First-principles data

Within PBEsol, Ti3MoSi4 [Pm] (remark: doubtful: it includes the strain energy of another functional's geometry) is found to have a formation energy from the elements of -0.71 eV atom⁻¹.
ordered Sn0.5Ge0.5 [P63/mmc] was studied in PBEsol (remark: doubtful: it relaxed to a cell whose proportions differ from the given one's by over 8%), where its formation energy from the elements equals 0.17 eV atom⁻¹.
Within PBE+D3, ordered Ga0.5Al0.5Sb [R3m] is found to have a formation energy from the elements of -0.18 eV atom⁻¹.
Sc2CO [R-3m] was studied in TPSS (remark: doubtful: it includes the strain energy of another functional's geometry), where its formation energy from the elements equals -2.04 eV atom⁻¹.
HfWN2 [P-6m2] was studied in SCAN (remark: doubtful: it includes the strain energy of another functional's geometry), where its formation energy from the elements equals -1.01 eV atom⁻¹.
Within SCAN, TlGaAs2 [P4/mmm] (remark: doubtful: it relaxed to a cell whose proportions differ from the given one's by over 8%) is found to have a formation energy from the elements of 0.33 eV atom⁻¹.
LaInSb [I41md] was studied in revPBE, where its formation energy from the elements equals -0.58 eV atom⁻¹.
Al2NP [P3m1] was studied in r2SCAN+D3(BJ), where its formation energy from the elements equals -0.65 eV atom⁻¹.
CdAl2SnO6 [P-6m2] was studied in LDA, where its formation energy from the elements equals -1.90 eV atom⁻¹.
Within PET-OMAD-S (machine-learned potential), C3Si5 [P3m1] is found to have a formation energy from the elements of 0.44 eV atom⁻¹.
Within PET-OMat-S (machine-learned potential), VWSi4 [Amm2] is found to have a formation energy from the elements of -0.19 eV atom⁻¹.
Within r2SCAN+rVV10, TiPt3Si4 [Pm] is found to have a formation energy from the elements of -0.64 eV atom⁻¹.
Within MACE-MPA-0 (machine-learned potential), Zn5S3SeTe [Imm2] is found to have a formation energy from the elements of -0.69 eV atom⁻¹.
Within PBE, ordered Cd0.25Hg0.75Te [Cm] (remark: doubtful: it includes the strain energy of another functional's geometry) is found to have a formation energy from the elements of -0.25 eV atom⁻¹.
Within PBE+U, Mn9CdZn2O16 [C2] is found to have a formation energy from the elements of -1.97 eV atom⁻¹.
CO2 [P6422] was studied in LDA, where its formation energy from the elements equals -0.97 eV atom⁻¹.
ScInGa2Se6 [P-3m1] was studied in SevenNet-l3i5 (machine-learned potential), where its formation energy from the elements equals -0.75 eV atom⁻¹.
Within PBEsol, PdP2 [C2/c] is found to have a formation energy from the elements of -0.49 eV atom⁻¹.
Within rev-vdW-DF2, ordered In0.5Ga0.5Se [P4/ncc] is found to have a formation energy from the elements of -0.53 eV atom⁻¹.
KSrI3 [P4/mbm] was studied in PET-MAD-S 1.6 (machine-learned potential), where its formation energy from the elements equals -1.96 eV atom⁻¹.
Within LAK, Hf4ZrCN4 [R3m] (remark: doubtful: it includes the strain energy of another functional's geometry) is found to have a formation energy from the elements of -1.68 eV atom⁻¹.
Within PBE+U, Ca2Mn2Ni5F18 [P-1] is found to have a formation energy from the elements of -2.85 eV atom⁻¹.
MnFePtNi [Pmmm] was studied in LDA (remark: doubtful), where its formation energy from the elements equals -0.05 eV atom⁻¹.
HfMoN2 [P-3m1] (P-3m1 order with 8% unlike pairs) was studied in r2SCAN, where its formation energy from the elements equals -0.99 eV atom⁻¹.
SbAlSe2Te [R3m] was studied in PBE+D3(BJ), where its formation energy from the elements equals -0.37 eV atom⁻¹.
Within PBEsol+D3(BJ)-ATM, TiPtSSe3 [P3m1] is found to have a formation energy from the elements of -0.81 eV atom⁻¹.
Within PBE+U, Cs3MnZn2F9 [P63/mmc] is found to have a formation energy from the elements of -2.87 eV atom⁻¹.
Within LDA, AgH2AlCO5 [Imma] is found to have a formation energy from the elements of -1.81 eV atom⁻¹.
Ag2SnCl6 [Fm-3m] was studied in SevenNet-0 (machine-learned potential), where its formation energy from the elements equals -0.62 eV atom⁻¹.
SnCuSi2O6 [C2/c] was studied in PBEsol, where its formation energy from the elements equals -2.04 eV atom⁻¹.
Within PBEsol, TiGeO4 [Pnc2] is found to have a formation energy from the elements of -2.40 eV atom⁻¹.
Within PBE, Sn3SiO8 [R-3] is found to have a formation energy from the elements of -1.70 eV atom⁻¹.